| crystal | case | method | remark | result |
|---|---|---|---|---|
| an isolated pair of neutral H and Pt atoms | lowest electronic state found, head-on collision, by centre-of-mass energy | scalar-relativistic LDA | not checked against measurements | distance of closest approach at 300 eV 0.3741 Å; distance of closest approach at 1000 eV 0.2251 Å; distance of closest approach at 3000 eV 0.1313 Å |
| free pair of neutral phosphorus and potassium atoms | lowest electronic state found, head-on collision, vs. center-of-mass energy | scalar-relativistic r2SCAN | not checked against measurements | distance of closest approach at 1 eV 2.097 Å; distance of closest approach at 3 eV 1.843 Å; distance of closest approach at 10 eV 1.500 Å; distance of closest approach at 30 eV 1.231 Å; distance of closest approach at 100 eV 0.957 Å; distance of closest approach at 300 eV 0.679 Å |
| an isolated pair of neutral Si and Ag atoms | lowest electronic state found, head-on collision, by centre-of-mass energy | scalar-relativistic CCSD(T) | not checked against measurements | distance of closest approach at 3000 eV 0.3641 Å |
| an isolated pair of neutral C and Ge atoms | lowest electronic state found, head-on collision, by centre-of-mass energy | scalar-relativistic CCSD(T) | not checked against measurements | distance of closest approach at 1 eV 1.353 Å; distance of closest approach at 3 eV 1.296 Å; distance of closest approach at 10 eV 1.170 Å; distance of closest approach at 30 eV 0.990 Å; distance of closest approach at 100 eV 0.747 Å; distance of closest approach at 300 eV 0.546 Å |